the first TS of the aqueous WO2(OH)-OWO2OH + H3PO4 reaction (W-O bond breaking, cluster model of WO3) (no further explicit waters, etchant at 1 mol/L, a path on which the metal first binds the new group; at this point: W-O forms) was studied in B3LYP-D4/C-PCM, where its W-O bond distance (bond to the leaving group) equals 1.892 Å, its imaginary-mode frequency ν_i (magnitude) equals 69 cm⁻¹, its d(W–O) of the forming bond equals 3.041 Å and its attack angle relative to the bond to the leaving group equals 80 °.